Simulation summary

Compound	Case	Theory	Remark	V(r = 1.1 Å) [eV]
technetium–bismuth neutral-atom pair in isolation	lowest electronic state found, relative to the separated-atom limit	scalar-relativistic MP2	not checked against measurements	200.8